KBBF (KBe2BO3F2) (R32), Ge substituting for B, 1 in 4; RPBE; total spin moment m_s of the cell: 1 μB; largest atomic spin magnetic moment: 0.205 μB
SnGe₃Si₂N₈ (Pm), v_N× (site 4 of 8), 28-site supercell; vdW-DF2 (remark: doubtful); total spin moment m_s of the cell: 0.500 μB; largest atomic spin magnetic moment: 0.139 μB
In₂SeS (P3m1), Cd_In (site 3 of 4), 1 of 16 replaced; LDA (remark: doubtful); total spin moment m_s of the cell: 0.476 μB; largest atomic spin magnetic moment: 0.040 μB
hexagonal gallium monosulfide, v_Ga×, 32-site supercell; LDA (remark: doubtful: the moment doesn't fit the electron count, so bands are partly filled on this k-mesh); total spin moment m_s of the cell: 0.813 μB; largest atomic spin magnetic moment: 0.141 μB
lead zirconate titanate 50/50 (I4mm), Ta_Zr, 1 of 4 replaced; PBEsol (remark: doubtful); total spin moment m_s of the cell: 0.482 μB; largest atomic spin magnetic moment: 0.169 μB
FeNbO4 (Cmmm), Cl substituting for O (next to 2 Fe and 1 Nb), under +2% of biaxial strain in the (001) plane ({001} on the underlying tetragonal axes), 1 in 16; PBEsol (remark: not the ground state); total spin moment m_s of the cell: 19 μB; largest atomic spin magnetic moment: 3.573 μB
BaSnF4 (P4/nmm), Sb substituting for Sn, 1 in 4; PBE+D3 (remark: doubtful); total spin moment m_s of the cell: 0.333 μB; largest atomic spin magnetic moment: 0.142 μB
InGaAl2N4 (P-42m), Si substituting for N, 1 in 16; PBE0@PBE; total spin moment m_s of the cell: 0.992 μB; largest atomic spin magnetic moment: 0.163 μB
InGa3Al2N6 (P-4m2), Pb substituting for In, 1 in 4; r²SCAN (remark: doubtful); total spin moment m_s of the cell: 0.111 μB; largest atomic spin magnetic moment: 0.016 μB
beta-magnesium dichloride, v_Mg×, 72-atom supercell at +1% (0001) epitaxial strain; rVV10; total spin moment m_s of the cell: 2 μB; largest atomic spin magnetic moment: 0.222 μB
ε-cobalt monosilicide, Al_Si, 1 of 16 replaced; PBE (remark: doubtful); total spin moment m_s of the cell: 0.275 μB; largest atomic spin magnetic moment: 0.020 μB
Cs₂SiAs₂ (Ibam), Sn_As, 25% Sn-doped; PBE (remark: doubtful: the moment doesn't fit the electron count, so bands are partly filled on this k-mesh); total spin moment m_s of the cell: 0.892 μB; largest atomic spin magnetic moment: 0.322 μB
zinc-blende aluminium arsenide (F4̄3m), Alᵢ×, 54-site supercell; PBEsol (remark: doubtful); total spin moment m_s of the cell: 0.161 μB; largest atomic spin magnetic moment: 0.003 μB
K₄ZnP₂ (R3̄m), Ga_Zn, at a (0001) biaxial strain of +3% (ordered structure's axes), site fraction 1/4; r²SCAN (remark: doubtful); total spin moment m_s of the cell: 0.500 μB; largest atomic spin magnetic moment: 0.024 μB
thortveitite-type indium digermanate, Ga_Ge, 1 of 6 replaced; PBEsol; total spin moment m_s of the cell: 1 μB; largest atomic spin magnetic moment: 0.279 μB
MoSTe, Sb_Te in a sheet, 8.33% Sb-doped; PBE (remark: doubtful); total spin moment m_s of the cell: 0.498 μB; largest atomic spin magnetic moment: 0.048 μB
silicon dioxide (C2), N_O (site 5 of 5), 12.5% N-doped; PBE; total spin moment m_s of the cell: 1 μB; largest atomic spin magnetic moment: 0.285 μB
Li2TaNbO6 (R3), Sn substituting for Ta, 1 in 4; LDA; total spin moment m_s of the cell: 0.999 μB; largest atomic spin magnetic moment: 0.151 μB
Si₆GeSn₅ (P3m1), Mg_Sn (site 5 of 5), 1 of 15 replaced; rev-vdW-DF2 (remark: doubtful); total spin moment m_s of the cell: 0.446 μB; largest atomic spin magnetic moment: 0.031 μB
KCoO₂ (I4̄), v_O×, 32-site supercell; PBE+U; total spin moment m_s of the cell: 0.000 μB; largest atomic spin magnetic moment: 2.832 μB
InGa₂Al₃As₆ (Pm), v_As× (site 3 of 6), 24-site supercell; LDA (remark: doubtful); total spin moment m_s of the cell: 0.305 μB; largest atomic spin magnetic moment: 0.089 μB
Rb2GeS3 (C2/m), Br substituting for S (site 1 of 3), 16.7% Br; PBE+D3; total spin moment m_s of the cell: 1 μB; largest atomic spin magnetic moment: 0.335 μB
Y₃Al₂InN₆ (P31m), O_N (next to 1 In and 3 Y), 16.7% O-doped; r²SCAN; total spin moment m_s of the cell: 0.984 μB; largest atomic spin magnetic moment: 0.145 μB
Sn₃GeS₂Se₆ (P3̄m1), Hᵢ×, 36-site supercell; PBE+D3(BJ) (remark: doubtful); total spin moment m_s of the cell: 0.356 μB; largest atomic spin magnetic moment: 0.067 μB